DFT results

Crystal  Symmetry  System  Method  CBM depth below vacuum [eV]
c-BAs(110)  -  d_slab = 21.9 Å  HSE06@PBE  4.4
SrMg2CO(11-20)  No. 156  d_slab = 3.7 Å  GGA-PBEsol  3.0